Computed values

Na2SrPbI6 (space group R3) was studied in MACE-MPA-0 (machine-learned potential), where its volume equals 43.3 Å³ per atom.